Calculated properties

[hybrid DFT (HSE06)] zinc-blende InP [F4̄3m, no. 216], N_P, minimum-energy configuration at every charge state: isotropic principal value of the elastic dipole (positive if it expands the crystal) (charge 0) = -11.1 eV
[DFT (r2SCAN)] zinc-blende SiGe, Znᵢ, ordered phase of the alloy, minimum-energy defect configuration at each q (remark: not checked against measurements): isotropic principal value of the elastic dipole (positive if it expands the crystal) (charge +2, Fermi level at the valence band top) = 7.2 eV
[DFT (r2SCAN)] diamond cubic Si [Fd-3m], Te on Si's site, in its lowest form at each charge: isotropic principal value of the elastic dipole (positive if it expands the crystal) (charge 0) = 6.6 eV
[DFT (PBEsol)] fcc Au, Co_Au (remark: this method missed its lab check): isotropic principal value of the elastic dipole (positive if it expands the crystal) = -5.6 eV